Computed values

low-cristobalite SiO₂ (101) facet terminated by single silanols at 4.9/nm², N atom (in C4H12N2Sn; bonded to 2 C and Sn; accepting an H bond from O) of the adsorbed product of the step O-Sn(NMe2)3* + H → O-Sn(NMe2)2* + HNMe2 (earlier: Sn(NMe2)4 binds at O-H and loses NMe2 as HNMe2), at a coverage of 0.61/nm² / HSE06 ΔSCF on r²SCAN+rVV10 geometries (remark: its lab check passed, but had no case like this; the product may have lower forms) / N 1s core ionization energy (relative to the vacuum level of the surface with no adsorbate, calibrated using one experimental peak): 403.79 eV
pristine p(2×2)-reconstructed Si(100) with buckled dimers, N atom (bonded to O and N, and to Si of the surface) of intact adsorbed N2O, at a coverage of 0.85/nm² / r²SCAN ΔSCF on r²SCAN+rVV10 geometries (remark: at best metastable, as a reacted form is lower; less sure, as electrons probably drifted into a level that the hole pulls down) / N 1s core ionization energy (relative to the vacuum level of the surface with no adsorbate, calibrated using one experimental peak): 406.85 eV
clean (010) face of orthorhombic NiSi (Pnma, shortest axis b), N atom (in C3H10AlN; bonded to 3 C and Al) of reacted AlH3(NMe3) (split into C3H11AlN (on Ni and Si) and H (on Si)), at a coverage of 0.89/nm² / PBEsol ΔSCF on r²SCAN+rVV10 geometries (remark: its lab check passed, but had no case like this; the thin slab distorts; the surface is metastable, as it has a lower form; other products may be lower; the hole is probably overscreened in this small cell) / E_B(N 1s) (E_F = 0, calibrated to one experimental line): 401.48 eV
adsorbate-free Rh(111), N atom (bonded to 2 C, and to Rh of the surface) of intact adsorbed pyridine, at a coverage of 1.01/nm² / PBEsol ΔSCF on r²SCAN+rVV10 geometries (remark: its lab check passed, but had no case like this) / E_B(N 1s) (E_F = 0, calibrated to one experimental line): 397.91 eV
bare TiN(100), N atom (bonded to 2 C and Si, and to Ti of the surface; one of 2 alike) of intact adsorbed SiH(NMe2)3, coverage 0.86 per nm² / r²SCAN ΔSCF on r²SCAN+rVV10 geometries (remark: its lab check passed, but had no case like this; the hole is probably overscreened in this small cell) / E_B(N 1s) (E_F = 0, calibrated to one experimental line): 399.56 eV / N 1s BE shift from the substrate signal: 2.34 eV / final-state (screening) contribution to the N 1s binding energy shift from the substrate line: 1.42 eV
adsorbate-free Mo(110), N atom (bonded to 2 C and Ta; one of 2 alike) of intact adsorbed Ta(NMe2)5, at a coverage of 0.89/nm² / RPBE ΔSCF on r²SCAN+rVV10 geometries (remark: its lab check passed, but had no case like this; partly dissociated, with a bond stretched by over 18%; at best metastable, as a reacted form is lower; the hole is probably overscreened in this small cell; a charge-transfer final state, so the main line may lie higher) / E_B(N 1s) (E_F = 0, calibrated to one experimental line): 397.99 eV
clean AlN(101̄0) surface, surface N atom (bonded to 2 Al, and to W of the adsorbate; 0.2 Å above the adsorbate-free surface's top heavy atom; one of 2 alike) beside reacted WF6 (split into F4W (on Al and N) and 2 × F (on Al)), at a coverage of 1.08/nm² / HSE06 ΔSCF on r²SCAN+rVV10 geometries (remark: its lab check passed, but had no case like this; other products may be lower) / N 1s core ionization energy (relative to the vacuum level of the surface with no adsorbate, calibrated using one experimental peak): 401.96 eV / N 1s BE shift from the substrate signal: 0.84 eV
a-Si₃N₄ with 4.3 NH₂ sites and 4.3 NH sites per nm² of surface, surface N atom (bonded to 2 H and Si, and to Hf of the adsorbate; 0.1 Å above the adsorbate-free surface's top heavy atom) beside intact adsorbed HfBr4, at a coverage of 0.86/nm² / HSE06 ΔSCF on r²SCAN+rVV10 geometries (remark: its lab check passed, but had no case like this; one small patch, and a learned potential made the glass; the surface is metastable, as it has a lower form; at best metastable, as a reacted form is lower) / N 1s core ionization energy (relative to the vacuum level of the surface with no adsorbate, calibrated using one experimental peak): 403.41 eV / N 1s BE shift from the substrate signal: 2.33 eV